First-principles data

The band of the O-H stretch of weakly hydrogen-bonded OH bonded to Si (the lower in wavenumber of 2 such; one mode per cell) at the reacting site after the step Mg-O-H* + HfCl4 → Mg-O-HfCl3* + HCl (earlier: MgCp2 binds at O-H and loses Cp as CpH, then H2O replaces the grafted group's Cp with OH, releasing CpH) on α-cristobalite SiO2(101) with 4.9 single silanols per nm² (1.6 nm² cell) was studied in rev-vdW-DF2 (remark: the product may have lower forms), where its mean bond distance of the stretching bonds equals 0.980 Å.